CrMgF₆ [P312, #149], (112̄0) surface plane, 12.0 Å film by PET-OMat-S (machine-learned potential) -> γ_surf 0.80 J/m^2
CuAg₂ [P4/nmm, #129], (110) surface plane, 8.0 Å film by HSE06 (remark: doubtful: it includes the strain energy of another functional's geometry) -> γ_surf 0.93 J/m^2
Cu₂SiTe₃ [Cc, #9], (010) surface plane, 18.7 Å film by HSE06 (remark: doubtful: it includes the strain energy of another functional's geometry) -> γ_surf 0.47 J/m^2
AuPdSb₂ [P3̄m1, #164], (101̄0) surface plane, 11.1 Å film by LDA+SOC -> γ_surf 0.76 J/m^2
Ta₃Hf₂ [C2/m, #12], (001) surface plane, 14.5 Å film by LDA (VWN) (remark: doubtful: it includes the strain energy of another functional's geometry) -> γ_surf 2.30 J/m^2
Sn₆AuPt₂ [P3̄1m, #162], (101̄0) surface plane, 17.3 Å film by PBEsol -> γ_surf 0.99 J/m^2
orthorhombic Cu₂BaSe₂, (001) surface plane, 21.3 Å film by HSE06 (remark: doubtful: it includes the strain energy of another functional's geometry) -> γ_surf 0.65 J/m^2
Pd₇Cr₃ [C2/m, #12], (110) surface plane, 14.9 Å film by PBEsol (remark: not the ground state) -> γ_surf 2.06 J/m^2
Al₈Ir₂W [Immm, #71], (001) surface plane, 16.5 Å film by HSE06 (remark: doubtful: it includes the strain energy of another functional's geometry) -> γ_surf 2.00 J/m^2
La₆P₅S [C2/m, #12], (010) surface plane, 12.6 Å film by HSE06 (remark: doubtful: it includes the strain energy of another functional's geometry) -> γ_surf 1.41 J/m^2
WV₂TiN₂ [Imm2, #44], (010) surface plane, 4.2 Å film by MACE-MPA-0 (machine-learned potential) -> γ_surf 1.83 J/m^2
Co₅Ir₂ [C2/m, #12], (001) surface plane, 11.2 Å film by r²SCAN -> γ_surf 2.46 J/m^2